DFT results

Q: What does HSE06 hybrid DFT give for a defect pair of an O-for-N substitution and a B-for-Al substitution in aluminum nitride (AlN) (remark: shallow levels aren't counted)?
A: The highest stable q is 1 e and the lower limit of the stable charge-state range is -1 e.

Task: estimate the HSE06 hybrid DFT result for La on Hf's site next to Si on Hf's site in HfO2 (Pca21) (remark: the host may rearrange around La_Hf–Si_Hf(+2); shallow levels aren't counted).
Answer: highest stable q 2 e

Task: estimate the HSE06 hybrid DFT result for a defect pair of a F-for-O substitution and a F-for-O substitution in monoclinic zirconia (#14) (remark: shallow levels aren't counted).
Answer: highest stable q 2 e and lower limit of the stable charge-state range 0 e

Q: What does HSE06 hybrid DFT give for a defect pair of a Mn-for-Ga substitution and a B-for-Ga substitution in gallium nitride (GaN) (remark: shallow levels aren't counted)?
A: The highest stable q is 2 e and the lower limit of the stable charge-state range is -1 e.

Task: estimate the HSE06 hybrid DFT result for a defect pair of an interstitial H atom and Sn on a lattice site in silicon (Si) (remark: shallow levels aren't counted).
Answer: highest stable q 1 e and lower limit of the stable charge-state range -1 e

Q: What does HSE06 hybrid DFT give for a defect pair of a P-for-Si substitution and a F-for-C substitution in 4H-silicon carbide (remark: shallow levels aren't counted)?
A: The highest stable q is 3 e and the lower limit of the stable charge-state range is 0 e.

Q: What does HSE06 hybrid DFT give for a defect pair of an interstitial H atom and a native C interstitial in diamond (carbon) (remark: shallow levels aren't counted)?
A: The highest stable q is 1 e and the lower limit of the stable charge-state range is -1 e.

Q: What does HSE06 hybrid DFT give for C on Si's site next to interstitial K in alpha-quartz SiO2 (P3221) (remark: shallow levels aren't counted)?
A: The highest stable q is 2 e.